DFT results

DFT-r2SCAN predicts that a TaNbC(20-1) slab in C2/m, #12 (terminated by Nb over C) has a surface energy σ of 2.58 J/m².
DFT-HSE06 gives a Mg vacancy defect in karrooite (MgTi₂O₅) in Cmcm, #63 a (3+/2+) defect level above the top of the valence band of 1.05 eV and a (3+/2+) defect level below the bottom of the conduction band of 3.43 eV.
r2SCAN with HSE06 band edges gives O-site Cl in Hf₃SiO₈ in I-42m, #121 (8i site at (0.2, 0.2, 0.42), under the growth conditions most favorable for the defect) (remark: further charges may be stable) a formation energy for EF in the middle of the band gap of 1.02 eV.
PBE0 predicts that Zr-site Ca adjacent to O-site C in monoclinic ZrO₂ (remark: the host may rearrange around C_O–Ca_Zr(+2); the host may rearrange around C_O(+4)) has a pairing energy ((C_O–Ca_Zr)²⁺ from C_O⁴⁺ + Ca_Zr²⁻, isolated defects minus complex) of 2.39 eV.
r2SCAN+rVV10 predicts that an YSc₂In₃Se₆(131) slab in C2/m, #12 (terminated by 2 Se over YSc₂In₃Se₂, from the bulk band edges) has an IP of 3.57 eV.
DD-RSH-CAM predicts that an O vacancy defect in ZnMoTeO₆ in P2₁2₁2, #18 (4c lattice site at (0.15, 0.28, 0.57) in reduced coordinates) has a (2+/+) defect level above the top of the valence band of 3.21 eV and a (2+/+) defect level below the bottom of the conduction band of 1.81 eV.
r2SCAN+rVV10 gives TaNi₂Te₃ in P2₁/m, #11 an energy of exfoliation of 22.8 meV/Å^2, an exfoliation energy per atom of 75 meV/atom, a Fermi-level DOS of the isolated layer of 0.32 per eV per atom, a monolayer work function of 4.66 eV and a layer thickness d (between outermost atomic centres) of 3.88 Å.
r2SCAN with HSE06 band edges predicts that interstitial F in InF₃ in R-3c, #167 has a (+/0) defect level above the top of the valence band of 1.41 eV, a (+/0) defect level below the bottom of the conduction band of 5.05 eV, a (0/-) defect level above the top of the valence band of 2.65 eV and a (0/-) defect level below the bottom of the conduction band of 3.80 eV.